Simulation summary

ordered Mg0.5Cd0.5HfRe2Fe2 in P1 by MACE-MPA-0 (machine-learned potential) → formation energy from the elements -0.02 eV per atom
CuInSe2 (copper indium selenide) in P3m1 by DFT (PBE) (remark: doubtful: it includes the strain energy of another functional's geometry) → formation energy from the elements -0.37 eV per atom; vs experiment: CuInSe2 (I-42d): formation enthalpy = -200 kJ/mol
Ga2AlAsSb2 in Imm2, (100) surface, 6.4 Å film by DFT (PBE) → surface energy σ 0.54 J m-2
Ga2AlSbAs2 in P3m1 by DFT (PBEsol) (remark: doubtful: the cell and its end members may not have kept one structure) → alloy formation enthalpy from the P3m1 parent compounds Ga3SbAs2 and Al3SbAs2 -3.576 meV/atom
tetragonal zirconium trialuminide(100), 4.0 Å film by EAM (force field) → surface energy σ 1.09 J m-2
ordered TaSe0.5S1.5, 2D sheet by DFT (PBE) (remark: doubtful) → D(E) averaged from about 0.4 eV below to about 0.4 eV above E_F 0.599 states/eV per atom
AuP2I in Pmma by DFT-LDA → theoretical bandgap 0.00 eV
ZrAs2 (zirconium diarsenide) in Pnma by DFT (PBEsol) → D(E) averaged from about 0.4 eV below to about 0.4 eV above E_F 0.191 states/eV per atom
TaWTi6C8 in P2/m by DFT (PBEsol) → theoretical bandgap 0.00 eV
WTaS4 in Cm, 2D sheet, 3 layers by PBE+D3(BJ) → D(E) averaged from about 0.2 eV below to about 0.2 eV above E_F 0.411 states/eV per atom
Ta2NbSi6, (001) film, about 13 Å thick ({0001} on the underlying hexagonal axes), with W for the outermost Ta by DFT (PBEsol) → average nearest-neighbor distance 2.542 Å, vertical distance between the top and bottom atoms 11.10 Å, shortest interatomic distance between a substituted site and the remainder of the film 2.435 Å
ordered Hf0.5Zr0.5STe in Pm, 2D sheet, 1 layer by PBE+D3(BJ) (remark: doubtful) → D(E) averaged from about 0.2 eV below to about 0.2 eV above E_F 0.207 states/eV per atom
Ga8CoY2 in P4/mmm by DFT-LDA → D(E) averaged from about 0.4 eV below to about 0.4 eV above E_F 0.331 states/eV per atom
hcp hafnium metal(11-20) in P6_3/mmc, 8.0 Å film by optB88-vdW → theoretical bandgap 0.00 eV; vs experiment: bulk Hf (hcp, P63/mmc): band gap = 0 eV (a metal, no gap)
NbTiSi2(010) in Cmmm, 4.5 Å film by DFT (PBEsol) → surface energy σ 1.36 J m-2
TlGaSe2 (thallium gallium selenide) in I4/mcm by DFT (PBEsol) → mass per unit volume 7.097 g/cc, average nearest-neighbor distance 2.629 Å, a-axis length 7.955 Å, length of lattice vector c 6.390 Å, average distance between Se and its 2 nearest neighbours 2.440 Å; vs experiment: density = 6.72 g/cm³ (TlSe type, high-pressure form II, directly measured density), a = 8.053, c = 6.417 Å (TlSe type, high-pressure form II, X-ray diffraction)